First-principles data

wurtzite gallium nitride, Mn(Ga)-F(N) associate, charge +1, spin 5/2, about Cs symmetry, nucleus: Ga with 4 N at 1.90 to 1.96 Å, 3.24 Å from the atom with the most spin by r2SCAN on HSE06 geometries (remark: the isotropic part lacks core polarization; in a test radical the isotropic part was over 25% off the all-electron value) -> A_iso(⁶⁹Ga) 11.7 MHz, ⁶⁹Ga anisotropic hyperfine parameter b (A∥ = a + 2b) 0.80 MHz